First-principles data

Li2RaSiS4 (#121), neutral S on the Si site (S_Si), 32-atom cell, from the pure elements / r²SCAN / formation energy 5.23 eV
ordered Ga0.5Al0.5As0.5Sb0.5 (#156), neutral Ga on the Sb site (Ga_Sb) (next to 4 Ga), 36-atom cell, from the pure elements / LDA (remark: doubtful: it includes the strain energy of another functional's geometry) / formation energy 1.15 eV